Within LDA, Al-doped rutile TiO2 with 2 Al replacing Ti and 1 O vacancy per 12 formula units (energetically preferred among sampled configurations, mechanically free) (remark: not checked against measurements) is found to have an energy relative to 0.833 rutile TiO2 + 0.083 corundum Al2O3 of 154.9 meV per formula unit.